Within DFT (r2SCAN), BaAg5Sn7 (space group Imm2) is found to have an electrons per atom (filled shells, Sn 5p) of 2.7 and a band centre from the Fermi level (filled shells, Sn 5p) of -3.16 eV. Within DFT (r2SCAN), CrPdAl2 (space group P4/mmm) is found to have a states at the Fermi level of 0.25 per eV per atom. Within r2SCAN+U, PbCuPdF6 (space group C2) is found to have a volume of 15.8 Å³/atom. C10H10F2O6 (space group P-1) was studied in r2SCAN+rVV10, where its calculated least direct gap equals 4.95 eV.